Crystal & Case & Functional & Remark & Result \\
\hline
scission of CH3C* into CH2C* and H* on the (100) face of the δ phase of Ni2Si terminated by Ni (axes b < a < c) & - & rev-vdW-DF2 & - & d(C–H) at the transition state for the bond being cleaved 1.81 Å; imaginary frequency of the transition state (magnitude, rigid slab) 566 cm⁻¹; net Bader charge of the adsorbate at the transition state -1.01 e; zero-point energy correction to the forward activation energy -0.11 eV \\
the reaction CH2CCH2* + O* → CH2CCH* + OH* on Ru(0001) & - & rev-vdW-DF2 & - & d(C–H) at the transition state for the bond being cleaved 1.54 Å; TS H···O distance (bond formation) 1.28 Å; imaginary frequency of the transition state (magnitude, rigid slab) 1581 cm⁻¹; net Bader charge of the adsorbate at the transition state -1.21 e; zero-point energy correction to the forward activation energy -0.13 eV \\
decomposition of surface-bound CH2CHCHCHO to surface-bound CH2CHCHCO and hydrogen adatom on Rh(111) & - & rev-vdW-DF2 & - & d(C–H) at the transition state for the bond being cleaved 1.49 Å; imaginary frequency of the transition state (magnitude, rigid slab) 685 cm⁻¹; net Bader charge of the adsorbate at the transition state -0.43 e; zero-point energy correction to the forward activation energy -0.13 eV \\
reaction Sc(Me-amd)3* → Sc(CH3NC(CH3)NCH2)(Me-amd)2* + H* on Al/Sc-terminated Al3Sc(111) & Me-amd: N,N'-dimethylacetamidinate & rev-vdW-DF2 & - & d(C–H) at the transition state for the bond being cleaved 1.72 Å; imaginary frequency of the transition state (magnitude, rigid slab) 797 cm⁻¹; net Bader charge of the adsorbate at the transition state -1.25 e; zero-point energy correction to the forward activation energy -0.22 eV \\
the reaction HCHO* → HCO* + H* on Si-terminated tetragonal WSi2(112) & - & rev-vdW-DF2 & - & d(C–H) at the transition state for the bond being cleaved 1.68 Å; imaginary frequency of the transition state (magnitude, rigid slab) 716 cm⁻¹; net Bader charge of the adsorbate at the transition state -1.71 e; zero-point energy correction to the forward activation energy -0.17 eV \\
the reaction Rh(CH2CHCH2)2* → Rh(CH2CHCH2)(CH2CCH2)* + H* on Si-terminated MnP-type RhSi(011) (axes b < a < c) & - & rev-vdW-DF2 & the barrier may be too low, as DFT didn't follow the whole path & d(C–H) at the transition state for the bond being cleaved 1.66 Å; imaginary frequency of the transition state (magnitude, rigid slab) 651 cm⁻¹; net Bader charge of the adsorbate at the transition state -1.17 e; zero-point energy correction to the forward activation energy -0.15 eV \\
surface step CHCHCHCHCHCHCHCH* + O* → CHCHCHCHCHCHCCH* + OH* on the (111) face of copper & - & rev-vdW-DF2 & - & d(C–H) at the transition state for the bond being cleaved 1.38 Å; TS H···O distance (bond formation) 1.25 Å; imaginary frequency of the transition state (magnitude, rigid slab) 1509 cm⁻¹; net Bader charge of the adsorbate at the transition state -1.76 e; zero-point energy correction to the forward activation energy -0.17 eV \\
reaction of adsorbed cyclo[C(CHCH3)CHCHCHCH] with adsorbed O to adsorbed cyclo[C(CHCH2)CHCHCHCH] and OH on Mo(110) & - & rev-vdW-DF2 & - & d(C–H) at the transition state for the bond being cleaved 1.60 Å; TS H···O distance (bond formation) 1.22 Å; imaginary frequency of the transition state (magnitude, rigid slab) 1315 cm⁻¹; net Bader charge of the adsorbate at the transition state -2.04 e; zero-point energy correction to the forward activation energy -0.15 eV \\
surface step CH3C(CH2)N* + O* → CH3C(CH)N* + OH* on the (0001) face of cobalt & - & rev-vdW-DF2 & - & d(C–H) at the transition state for the bond being cleaved 1.46 Å; TS H···O distance (bond formation) 1.26 Å; imaginary frequency of the transition state (magnitude, rigid slab) 1507 cm⁻¹; net Bader charge of the adsorbate at the transition state -1.66 e; zero-point energy correction to the forward activation energy -0.14 eV \\
surface step CH3C(CH3)N* + O* → CH3C(CH2)N* + OH* on the (111) face of nickel & - & rev-vdW-DF2 & - & d(C–H) at the transition state for the bond being cleaved 1.48 Å; TS H···O distance (bond formation) 1.17 Å; imaginary frequency of the transition state (magnitude, rigid slab) 1215 cm⁻¹; net Bader charge of the adsorbate at the transition state -1.19 e; zero-point energy correction to the forward activation energy -0.15 eV \\
decomposition of surface-bound W(CH3) to surface-bound W(CH2) and hydrogen adatom on W(110) & - & rev-vdW-DF2 & - & d(C–H) at the transition state for the bond being cleaved 1.56 Å; imaginary frequency of the transition state (magnitude, rigid slab) 995 cm⁻¹; net Bader charge of the adsorbate at the transition state -0.48 e; zero-point energy correction to the forward activation energy -0.12 eV \\
CH3CH* dissociation to CH3C* + H* on the RhAl(110) surface exposing both Al and Rh & - & rev-vdW-DF2 & - & d(C–H) at the transition state for the bond being cleaved 1.60 Å; imaginary frequency of the transition state (magnitude, rigid slab) 689 cm⁻¹; net Bader charge of the adsorbate at the transition state -0.78 e; zero-point energy correction to the forward activation energy -0.13 eV \\
cyclo[CH2CH2CH2CH2CHCH]* -> cyclo[CH2CH2CH2CHCHCH]* + H* on Al-terminated RuAl(100) & - & rev-vdW-DF2 & - & d(C–H) at the transition state for the bond being cleaved 1.72 Å; imaginary frequency of the transition state (magnitude, rigid slab) 622 cm⁻¹; net Bader charge of the adsorbate at the transition state -1.54 e; zero-point energy correction to the forward activation energy -0.14 eV \\
the reaction Ir(MeCp)(chd)* + O* → Ir(cyclo[CH2CHCHCHCHCH])(MeCp)* + OH* on Ir(111) precovered with 5.0 O per nm² & 1.61 nm² cell, chd: 1,3-cyclohexadiene & rev-vdW-DF2 & - & d(C–H) at the transition state for the bond being cleaved 1.34 Å; TS H···O distance (bond formation) 1.25 Å; imaginary frequency of the transition state (magnitude, rigid slab) 1181 cm⁻¹; net Bader charge of the adsorbate at the transition state 0.02 e; zero-point energy correction to the forward activation energy -0.12 eV \\
CH3CH2CH3* -> CH3CH2CH2* + H* on PtSi(011) with Si termination, in the b < a < c setting & - & rev-vdW-DF2 & - & d(C–H) at the transition state for the bond being cleaved 1.45 Å; imaginary frequency of the transition state (magnitude, rigid slab) 1226 cm⁻¹; net Bader charge of the adsorbate at the transition state -0.24 e; zero-point energy correction to the forward activation energy -0.14 eV \\
splitting of chemisorbed CH2 into adsorbed CH and a hydrogen adatom on Al-terminated Al3Ti(110) & - & rev-vdW-DF2 & - & d(C–H) at the transition state for the bond being cleaved 1.67 Å; imaginary frequency of the transition state (magnitude, rigid slab) 851 cm⁻¹; net Bader charge of the adsorbate at the transition state -2.13 e; zero-point energy correction to the forward activation energy -0.13 eV \\
the reaction Ta(N(CH3)2)2* → Ta(CH3NCH2)(N(CH3)2)* + H* on N-terminated ε-TaN(10-11) & - & rev-vdW-DF2 & the barrier may be too low, as DFT didn't follow the whole path & d(C–H) at the transition state for the bond being cleaved 1.53 Å; imaginary frequency of the transition state (magnitude, rigid slab) 800 cm⁻¹; net Bader charge of the adsorbate at the transition state -0.32 e; zero-point energy correction to the forward activation energy -0.12 eV \\
Ir(C2H5)(CO)3* dissociation to Ir(C2H4)(CO)3* + H* on the IrAl(110) surface exposing both Al and Ir & - & rev-vdW-DF2 & - & d(C–H) at the transition state for the bond being cleaved 1.53 Å; imaginary frequency of the transition state (magnitude, rigid slab) 763 cm⁻¹; net Bader charge of the adsorbate at the transition state -0.94 e; zero-point energy correction to the forward activation energy -0.14 eV \\
reaction Co(Me-amd)* → Co(CH3NC(CH3)NCH2)* + H* on Al/Co-terminated CoAl(110) & Me-amd: N,N'-dimethylacetamidinate & rev-vdW-DF2 & - & d(C–H) at the transition state for the bond being cleaved 1.45 Å; imaginary frequency of the transition state (magnitude, rigid slab) 716 cm⁻¹; net Bader charge of the adsorbate at the transition state -0.99 e; zero-point energy correction to the forward activation energy -0.13 eV \\